Computed values

According to HSE06, palladium(II) oxychloride [I41/amd] has a mean atomic volume of 20.2 Å3/atom. At the HSE06 level, NaLi2Cu3O6 [C2/m] shows a mean atomic volume of 10.1 Å3/atom.